SnZr3SeTe7 [Pm] by HSE06+D3(BJ) => average DOS within approximately ±0.4 eV of the Fermi level 0.209 states/eV per atom
Au$_3$VS$_3$Se [#160] by r2SCAN => harmonic mean of the directional hole effective masses 0.495 m0